Computed values

Ni2Co4MoTa [Amm2], +1.6% equibiaxial strain in (010), other strain components zero by EAM (force field) => energy relative to the unstrained structure 7.560 meV atom⁻¹, direction-averaged in-plane stress σ_ip (positive for tension) 5.935 GPa
Ag2Mo5 [Fmmm], ε_biax = -0.75% in the (001) plane by PET-OMat-S (machine-learned potential) => energy relative to the unstrained structure 2.031 meV atom⁻¹, direction-averaged in-plane stress σ_ip (positive for tension) -2.722 GPa